formula & space group & theory & result \\
\hline
orthorhombic OPdTi$_{3}$ & Cmcm & r2SCAN meta-GGA & mean Bader effective charge Q$_{B}$ of Ti 1.20 e; mean Bader effective charge Q$_{B}$ of Pd -2.08 e; mean Bader effective charge Q$_{B}$ of O -1.53 e \\
rhombohedral CaPd$_{4}$Sc$_{3}$ & R$\bar{3}$m & r2SCAN meta-GGA & nearest-neighbour bond length d(Sc–Pd) 2.71 Å; nearest-neighbour bond length d(Ca–Pd) 2.98 Å \\